Simulation summary

K5H4Br (Immm) was studied in r2SCAN, where its V/N equals 26.3 Å3/atom.
ordered InP0.75As0.25 (P3m1, trigonal) was studied in HSE06 (remark: without LO-TO splitting), where its highest phonon wavenumber at q = 0 (without LO–TO splitting) equals 337 cm⁻¹.
AgInTe2O8 (C2/m) (+1.5% biaxial strain in the (001) plane) was studied in PET-MAD-S 1.6 (machine-learned potential) (remark: doubtful: it relaxed to a cell whose proportions differ from the given one's by over 8%; without LO-TO splitting), where its highest phonon wavenumber at q = 0 (without LO–TO splitting) equals 820 cm⁻¹.
NTaV2 (C2/m, monoclinic) was studied in LDA (remark: doubtful: it includes the strain energy of another functional's geometry), where its enthalpy of formation equals -0.93 eV per atom.
In experiments on BNi (Cmcm), the band gap is 0 eV (metallic, no gap). CrB-type BNi was studied in SCAN, where its calculated electronic band gap equals 0.00 eV.
Li2O4Rb2Th (C2/m, monoclinic) (+1.5% equibiaxial strain in (010)) was studied in PBEsol, where its lowest zone-center optical phonon frequency (negative if imaginary) equals 37.39 cm⁻¹, its direction-averaged optical dielectric constant equals 3.452 and its direction-averaged n(0) equals 1.858.
Within r2SCAN, ordered Mg0.6Zn0.4O (I4/mmm, tetragonal) (at p = 3 GPa) is found to have a V/N of 9.3 Å3/atom.
Al3CuRh2W2 (P4mm, tetragonal) (same cell size and shape as W2Ag2CuAl3) was studied in rMS-RPBEl, where its calculated electronic band gap equals 0.00 eV.